{"formula": "a layer of atomic F on the Si/Ti-terminated C54-TiSi2(131) surface", "case": "axes a < b < c, 5.4 F atoms/nm²", "xc": "r²SCAN+rVV10 on rescaled rev-vdW-DF2 geometries", "remark": "the same calculation in rev-vdW-DF2 missed its lab check on pure metals", "integral adsorption energy per F atom relative to gaseous HF − ½ H2, negative if exothermic [eV]": -1.64}
{"formula": "amorphous Si44O66 cell representing SiOₓ at x = 1.5", "case": "reaction Si-O + HCl → Si-Cl + H-O of one molecule with one Si-O bond, at one 1.63 Å bond picked as typical, with the attacked Si bonded to 3 O and 1 Si, and the leaving O to 2 Si at an angle of 146° to the bond", "xc": "PBE0-D3(BJ) on r²SCAN+rVV10 geometries", "remark": "the glass is a bond-switching model", "computed zone-center band gap of the bare supercell before adding the molecule [eV]": 4.65, "computed band gap Eg of the simulation cell (Γ point, pre-reactive complex) [eV]": 4.62}
{"formula": "(10-10) surface of GaN with one NH2 bonded to each outermost gallium atom and one H to each outermost nitrogen atom", "case": "etch step *Ga + *NH + HF(g) + NH3(g) → *Ga-F + *NH-H + NH3(g) (HF splitting its H-F bond over Ga and NH, with NH3 as the proton's relay), 0.99 nm² cell", "xc": "r²SCAN+rVV10", "remark": "not checked against measurements; a barrierless path may exist; a higher saddle may lie on the way; other bonds change too; the saddle covers only a later part of the step; the saddle covers only part of the step", "ΔE‡_rev (from an intermediate) [eV]": 0.67}
{"formula": "zircon-type HfSiO4", "case": "complex formed by F replacing O and a vacant Hf site, charge -3, atom: O with 1 Si at 1.58 Å and 1 Hf at 2.05 Å, 2.2 Å from the defect", "xc": "HSE06 ΔSCF on r²SCAN geometries", "remark": "such values missed their lab check", "O 1s binding energy shift with respect to the pristine bulk [eV]": -2.22}
{"formula": "SiC(11-20) surface", "sg": "#186", "case": "4H polytype, 15.4 Å slab, relaxed in the 1×1 cell, cut between atomic planes 1.54 Å apart, with Si and C outermost on both sides, for the outermost C atom", "xc": "DFT (r2SCAN)", "atomic displacement along the outward surface normal from the bulk-truncated position [Å]": 0.03, "lateral displacement relative to the bulk-terminated position [Å]": 0.04, "net Bader charge [e]": -2.65, "d_min(C-Si) [Å]": 1.762}
{"formula": "Si0.5Ge0.5(100)-(2×1), with one Cl on each dimer atom", "case": "surface Si atom (bonded to Si and 2 Ge, and to C of the adsorbate; 2.0 Å below the adsorbate-free surface's top heavy atom) beside reacted AlEt3 (split into C4H10AlCl (with Cl from the slab, with no bond to the surface) and C2H5 (on Si)), coverage 0.82 per nm²", "xc": "HSE06 ΔSCF on r²SCAN+rVV10 geometries", "remark": "its lab check passed, but had no case like this; one random arrangement of the alloy; other products may be lower", "Si 2p3/2 BE (vs. E_vac of the adsorbate-free surface, one-point calibration to experiment) [eV]": 105.47, "binding energy offset of the silicon 2p3/2 photoemission peak from the substrate's own peak [eV]": 0.03}
{"formula": "rearranged form of bare monoclinic HfO2(001), then modified (added HCl: 0.9 per nm²)", "case": "recoil ejection of OH from the surface, kick along the outward normal to the group OH as a whole, which has 2 O-Hf bonds to the surface and whose O lies 0.94 Å below the highest atom, 1.06 nm² cell at 0 K, one trajectory after a recoil of 7.646 eV", "xc": "r²SCAN molecular dynamics", "max. OH restoring force [eV/Å]": 4.04, "vertical displacement of OH at maximum force [Å]": 0.71, "polar ejection angle θ of OH at the moment of escape [degrees]": 28, "lateral kinetic energy of OH as it clears the surface [eV]": 0.18, "rotation-vibration kinetic energy of the OH fragment as it breaks free of the surface [eV]": 0.12, "kinetic energy Ek of the slab as the OH comes free of the surface [eV]": 0.36}
{"formula": "antipolar orthorhombic (Pbca) HfO2 with Ga on 9.38% of the cation sites and V on 9.38% of the cation sites", "case": "stress-free, one quasi-random Hf26Ga3V3O64 cell", "xc": "DFT-LDA", "remark": "not checked against measurements", "energy relative to the polar orthorhombic Pca2_1 phase [meV per formula unit]": 19.0}